First-principles data

Crystal & System & Theory & Remark & ⁷¹Ga QCC (C_Q) [MHz] \\
\hline
amorphous In-Ga-Zn oxide (In:Ga:Zn = 1:3:2) & Ga atom (bonded to 4 O at 1.82 to 1.99 Å), defect-free, quenched sample 5 & r2SCAN with semicore states & such values missed their lab check; a learned potential made the glass & 27.5 \\
amorphous InGaZnO4 generated with a cooling rate of 270 K/ps & Ga atom (bonded to 4 O; 2.34 Å from the defect) at interstitial H (charge +1; as a hydroxyl; nearest metals Ga at 2.3 Å, In at 2.5 Å, Ga at 2.5 Å, Zn at 2.6 Å and Ga at 2.7 Å) & HSE06 on r2SCAN geometries & such values missed their lab check; a learned potential made the glass & 16.5 \\